Calculated properties

Task: estimate the r2SCAN result for Cu12 Si1 (111) (Im-3).
Answer: work function 4.59 eV

Task: estimate the r2SCAN result for Cu1 N36 Ti35 (P4/mmm).
Answer: energy of formation -1.88 eV per atom

Task: estimate the r2SCAN+U result for the (100) surface of CuBe4O5 (P42/mmc) (remark: may be polar).
Answer: surface energy 1.60 J/m²

Task: estimate the r2SCAN result for Au1 Pd2 Tl1 (P4/mmm).
Answer: net moment 0.00 μB per atom

Q: What does r2SCAN give for the (0001) surface of Ir5Si4 (P-3m1)?
A: The work function is 5.31 eV.

Q: What does HSE06, as a correction to r2SCAN+U+rVV10 give for ordered W0.5Mo0.5O3 (001) (P21/m)?
A: The ionisation energy by HSE06 is 9.61 eV and the electron affinity by HSE06 at the most stable face is 6.88 eV.

Task: estimate the r2SCAN result for delafossite silver aluminate (R-3m).
Answer: bulk modulus 176 GPa

Task: estimate the r2SCAN result for Gd4 Hf2 K2 Mg1 O12 (C2/c).
Answer: shear modulus 52 GPa and Young's modulus 133 GPa

Q: What does HSE06 give for Ba1 Cu1 In1 S3 (Cmcm)?
A: The calculated band gap is 1.44 eV.

Task: estimate the r2SCAN result for NaGeP (P63mc).
Answer: density 3.25 g/cm³, energy above competing phases -11 meV/atom and cohesive energy 3.15 eV/atom

Task: estimate the HSE06 result for Ga23Ge2As11P12 (P3m1) (no spin).
Answer: energy of formation -0.43 eV per atom

Task: estimate the the study of adsorption in HSE06 (starting from r2SCAN+rVV10's structures) result for Al1 Ca3 N3 (100) (P21/c).
Answer: adsorption energy of O by HSE06 0.35 eV, adsorption energy of S by HSE06 -2.10 eV and adsorption energy of O less that of S by HSE06 2.45 eV